Simulation summary

Compound	Symmetry	Case	Theory	Remark	Result
Sn7ZnO8	Amm2	Pb substituting for Sn (site 2 of 5), 1 in 14	MACE-MPA-0+D3(BJ) (machine-learned potential)	-	energy of substitution 0.32 eV
Ca2RbKAs2	No. 99	-	DD-RSH-CAM	-	median optical excitation energy 4.709 eV
SiBiTe3	-	neutral Si-on-Bi antisite in a sheet, 30-atom cell	HISS	-	electron affinity (EA) 5.06 eV
ScZrZn3	Cmcm	(010) surface, 12.7 Å film	PBEsol	-	density of states N(E) averaged over approximately EF ± 0.2 eV 0.898 states/eV per atom
SnPd2U2 (1 0 0) surface	No. 127	slab thickness = 3.7 Å	PET-OMat-S (machine-learned potential)	-	surface formation energy 1.22 J/m^2
In4ScN5 (1 0 0) surface	No. 87	slab thickness = 14.6 Å	PBEsol	-	surface formation energy 1.21 J/m^2
AlRu4Ti5 (1 1 0) surface	No. 123	slab thickness = 4.3 Å	HSEsol	doubtful: it includes the strain energy of another functional's geometry	surface formation energy 2.58 J/m^2
B6P2AsSb3	No. 156	neutral boron-on-antimony antisite defect (B_Sb) (site 2 of 3), cell size N_atoms = 48	HSE06	-	calculated max. energy gap near EF 0.352 eV; calculated E_LUMO − E_HOMO 0.000 eV
GaZnAu4Sc2 (11-20) surface	No. 166	slab thickness = 11.5 Å	PBEsol	-	density of states N(E) averaged over approximately EF ± 0.2 eV 0.537 states/eV per atom
VCaRbCl6	No. 149	-	PBEsol	-	atomic volume 30.2 Å³/atom
melilite-type CuBa2Ge2O7	-	phosphorus-on-oxygen substitution (P_O) (next to 2 Ge), 1/28 substitution	HSE06	doubtful	calculated max. energy gap near EF 2.124 eV
Mo2Ta5 (0001) surface	No. 166	slab thickness = 13.0 Å	TM	-	density of states N(E) averaged over approximately EF ± 0.2 eV 1.190 states/eV per atom
SnGe4Se3Te2	No. 8	neutral tin-on-tellurium antisite defect (Sn_Te) (3-fold site), 30-site supercell, all Δμ = 0 relative to the elemental phases	AM05	doubtful: it includes the strain energy of another functional's geometry	defect formation energy 1.33 eV
Pu4As3P	No. 221	-	SevenNet-0 (machine-learned potential)	-	atomic volume 24.7 Å³/atom
KTlO2	R-3m	-	LDA	-	calculated max. energy gap near EF 0.877 eV; calculated E_LUMO − E_HOMO 0.877 eV
CoTiSi	No. 157	-	r²SCAN	-	density of states N(E) averaged over approximately EF ± 0.4 eV 0.625 states/eV per atom